Computed values

- substrate-free HfO2 film 6 cation layers thick, cut parallel to the (001) plane of the tetragonal P42/nmc crystal, indexed with a = 3.6 Å, b = 3.6 Å, c = 5.2 Å, 1 × (O → 2 Cl) per 25 Å² surface cell on each side: r2SCAN+rVV10 (remark: not checked against measurements; it may have no barrier to the lower form; only metastable) in-plane cation–anion polar displacement magnitude δ∥ at the film center 0.127 Å, out-of-plane polar displacement of cations relative to anions at the film centre (magnitude) 0.000 Å